DFT results

formula; system; functional; remark; result
reaction Al(CH3)2Cl* → Al(CH3)Cl* + CH3* on the Al/Ni termination of NiAl(110) precovered by Cp at 3.7 per nm²; 1.64 nm² cell; harmonic transition-state theory on rev-vdW-DF2; "this method missed its lab check on clean surfaces' barriers; may be too fast, as any rise to the separated fragments isn't counted"; "log₁₀ of the forward rate constant kf (s⁻¹) at 200 °C 0.2; log₁₀ of the forward rate constant kf (s⁻¹) at 300 °C 2.0; log₁₀ of the forward rate constant kf (s⁻¹) at 400 °C 3.3; log10 of the probability of reaction per impinging gas molecule at 300 °C, provided the layer does not block it -9.7"
CH3CH(CH3)OH(ads) → CH3CH(CH2)OH(ads) + H(ads) on MeCp-covered Rh(111) (1.9 MeCp/nm²); 1.57 nm² cell; harmonic transition-state theory on RPBE//rev-vdW-DF2; "may be too fast, as any rise to the separated fragments isn't counted; the reactant is unbound in this method, so this means little"; "log₁₀ of the forward rate constant kf (s⁻¹) at 200 °C 0.6; log₁₀ of the forward rate constant kf (s⁻¹) at 300 °C 2.7; log₁₀ of the forward rate constant kf (s⁻¹) at 400 °C 4.1"
reaction Ir(CH2CHCH2)2* + O* → Ir(CH2CHCH2)* + CH2CH(CH2)O* on the Ir(111) surface; -; harmonic transition-state theory on rev-vdW-DF2; "this method missed its lab check on barriers; the saddle is only one stage's, and another may be higher; a lower path, on which other bonds change too, may exist; the barrier may be far too high, as the path may not begin at the reactant's lowest pose; DFT didn't follow the whole path"; "log10(kf/s⁻¹) at 200 °C, per site at unit coverages -5.5; log10(kf/s⁻¹) at 300 °C, per site at unit coverages -2.2; log10(kf/s⁻¹) at 400 °C, per site at unit coverages 0.2; log10 of the site-normalized backward rate constant in s⁻¹ at unit coverages, 300 °C -0.2"
dissociation of adsorbed HCOOH into adsorbed HCOO and H on I-precovered Mo(321) (5.4 I atoms per nm²); 1.11 nm² cell; harmonic transition-state theory on r2SCAN+rVV10//rev-vdW-DF2; "the same calculation in rev-vdW-DF2 missed its lab check on clean surfaces' barriers; the layer rearranges into a higher form than its reference, and a lower one may exist"; "log₁₀ of the forward rate constant kf (s⁻¹) at 200 °C 10.4; log₁₀ of the forward rate constant kf (s⁻¹) at 300 °C 10.9; log₁₀ of the forward rate constant kf (s⁻¹) at 400 °C 11.3; log10 of the site-normalized backward rate constant in s⁻¹ at unit coverages, 300 °C -0.6"
reaction chd* → cyclo[CH2CHCHCHCHCH]* + H* on Ru(0001) precovered with 2.0 CH2CHCHCH2 per nm²; 1.02 nm² cell, chd: 1,3-cyclohexadiene; harmonic transition-state theory on r2SCAN+rVV10//rev-vdW-DF2; "the same calculation in rev-vdW-DF2 missed its lab check on clean surfaces' barriers; the barrier may be too high, as the path starts above the reactants' lowest state; may be too fast, as any rise to the separated fragments isn't counted"; "log₁₀ of the forward rate constant kf (s⁻¹) at 200 °C 10.2; log₁₀ of the forward rate constant kf (s⁻¹) at 300 °C 10.7; log₁₀ of the forward rate constant kf (s⁻¹) at 400 °C 11.1"
reaction Sc(cyclo[CCHCHCHCH])CpCl* → ScCpCl* + cyclo[CCHCHCHCH]* on Al/Sc-terminated Al3Sc(111); -; harmonic transition-state theory on optB88-vdW//rev-vdW-DF2; "the same calculation in rev-vdW-DF2 missed its lab check on barriers; an adsorbate's ring lies on the surface, and has nearly left its metal"; "log₁₀ of the forward rate constant kf (s⁻¹) at 200 °C 5.8; log₁₀ of the forward rate constant kf (s⁻¹) at 300 °C 7.0; log₁₀ of the forward rate constant kf (s⁻¹) at 400 °C 7.9"
the reaction Al(EtCp)Cl* → Al(EtCp)* + Cl* on Al/Ru-terminated RuAl(110); -; harmonic transition-state theory on optB88-vdW//rev-vdW-DF2; "the same calculation in rev-vdW-DF2 missed its lab check on barriers; an adsorbate's ring lies on the surface, and has nearly left its metal"; "log₁₀ of the forward rate constant kf (s⁻¹) at 200 °C 7.3; log₁₀ of the forward rate constant kf (s⁻¹) at 300 °C 8.2; log₁₀ of the forward rate constant kf (s⁻¹) at 400 °C 8.8"